First-principles data

compound & symmetry & theory & maximum long-time d-shell magnetic moment in the paramagnetic phase [μB] & largest instantaneous d-shell moment m$_{inst}$ [μB] & quasiparticle mass enhancement 1/Z \\
\hline
MgZrNi$_{2}$ & Fm-3m & PBEsol+DMFT & 0.088 & 0.994 & 1.243 \\